an isolated pair of neutral Hf and Hg atoms, lowest electronic state found, relative to the separate atoms | scalar-relativistic MP2 (remark: not checked against measurements) | potential energy of interaction with the atoms 0.9 Å apart 510.7 eV | potential energy of interaction with the atoms 1 Å apart 312.8 eV